Computed values

Bi2O2Se (I4/mmm), neutral H interstitial, 25-atom cell, from the pure elements by DFT-PBEsol → formation energy E_f 1.00 eV
Sn2CuPt (P-6m2), neutral Cu-site vacancy, relative to the pure elements, supercell of 32 atoms by DFT-PBE (remark: doubtful: it includes the strain energy of another functional's geometry) → formation energy E_f 0.26 eV
TaNbC2 (P-6m2), neutral Ta vacancy, 36-atom cell, from the pure elements by MACE-MPA-0 (machine-learned potential) → formation energy E_f 4.06 eV
Sn2ZnCdO6 (R3), neutral Cd-site vacancy, relative to the pure elements, supercell of 40 atoms by MACE-MPA-0+D3(BJ) (machine-learned potential) → formation energy E_f 4.50 eV